chalcopyrite CuAlS2 in I-42d by r²SCAN (remark: signs depend on the cell's orientation) => electrons' part of the Pockels coefficient (r41) 0.55 pm/V, electrons' part of the Pockels coefficient (r63) 0.55 pm/V
α-quartz-type BeF2 by r²SCAN (remark: signs depend on the cell's orientation) => electrons' part of the Pockels coefficient (r11) -0.07 pm/V, electrons' part of the Pockels coefficient (r41) 0.00 pm/V
Be2PN3 in Cmc21 by r²SCAN (remark: signs depend on the cell's orientation) => electrons' part of the Pockels coefficient (r42) 0.35 pm/V, electrons' part of the Pockels coefficient (r23) 0.37 pm/V
Lu2Si2O7 in P43212 by r²SCAN (remark: signs depend on the cell's orientation) => electrons' part of the Pockels coefficient (r41) 0.00 pm/V
GaAl2N3 in Cm by r²SCAN (remark: signs depend on the cell's orientation) => electrons' part of the Pockels coefficient (r51) 0.02 pm/V, electrons' part of the Pockels coefficient (r11) 0.22 pm/V, electrons' part of the Pockels coefficient (r13) 0.02 pm/V, electrons' part of the Pockels coefficient (r21) 0.01 pm/V, electrons' part of the Pockels coefficient (r33) -0.03 pm/V, electrons' part of the Pockels coefficient (r62) 0.01 pm/V
Si2ON2 in Cmc21 by r²SCAN (remark: signs depend on the cell's orientation) => electrons' part of the Pockels coefficient (r33) 0.23 pm/V
GeSi3 in P-4m2 by r²SCAN (remark: signs depend on the cell's orientation) => electrons' part of the Pockels coefficient (r13) -0.04 pm/V, electrons' part of the Pockels coefficient (r51) -0.04 pm/V
Cu2Al2Te3S in C2 by r2SCAN and r2SCAN+rVV10 (remark: signs depend on the cell's orientation) => electrons' part of the Pockels coefficient (r12) 0.30 pm/V
MgGa2GeN4 in I-42m by r²SCAN (remark: signs depend on the cell's orientation) => electrons' part of the Pockels coefficient (r41) 0.76 pm/V, electrons' part of the Pockels coefficient (r63) 0.78 pm/V
Cu2Al2SeS3 in C2 by r²SCAN (remark: signs depend on the cell's orientation) => electrons' part of the Pockels coefficient (r63) -0.10 pm/V, electrons' part of the Pockels coefficient (r52) -0.10 pm/V, electrons' part of the Pockels coefficient (r41) -0.10 pm/V, electrons' part of the Pockels coefficient (r43) -0.33 pm/V, electrons' part of the Pockels coefficient (r32) -0.33 pm/V